r2SCAN0 gives CsBrO3 (R3m) a calculated least direct gap of 6.85 eV, a density of 4.36 g/cm³ and an energy above competing phases of 230 meV/atom.